Simulation summary

When a surface Ti atom (bonded to 6 O; 1.4 Å below the adsorbate-free surface's top heavy atom; one of 2 alike) beside intact adsorbed HfF4 on hydroxylated anatase TiO2 (001) facet with 4.7 singly coordinated OH groups per nm² (θ = 0.78 nm⁻²) is calculated with HSE06 ΔSCF on r2SCAN+rVV10 geometries (remark: its lab check passed, but had no case like this; the real surface's full reconstruction is left out; its calibration, in a metal, may not carry over; less sure for a transition metal in a compound), the Ti 2p3/2 BE (vs. E_vac of the adsorbate-free surface, one-point calibration to experiment) is 463.70 eV. We ran RPBE ΔSCF on r2SCAN+rVV10 geometries on a surface Ti atom (bonded to 5 N, and to Si of the adsorbate; 0.1 Å below the adsorbate-free surface's top heavy atom) beside intact adsorbed SiI4 on bare TiN(100) (coverage 0.86 per nm²) (remark: its lab check passed, but had no case like this; partly dissociated, with a bond stretched by over 18%; its calibration, in a metal, may not carry over; at best metastable, as a reacted form is lower) and found that its binding energy of the Ti 2p3/2 photoemission line (zero at the Fermi level, calibrated using one measured line) is 454.63 eV. We ran RPBE ΔSCF on r2SCAN+rVV10 geometries on a surface Ti atom (bonded to 8 Si, and to Cl of the adsorbate; 0.1 Å above the adsorbate-free surface's top heavy atom; one of 3 alike) beside reacted InCl3 (split into In (on Si) and 3 × Cl (on Ti)) on clean C54-TiSi2(001) (θ = 0.64 nm⁻²) (remark: its lab check passed, but had no case like this; the thin slab distorts; the surface is metastable, as it has a lower form; its calibration, in a metal, may not carry over; other products may be lower) and found that its binding energy of the Ti 2p3/2 photoemission line (zero at the Fermi level, calibrated using one measured line) is 454.20 eV.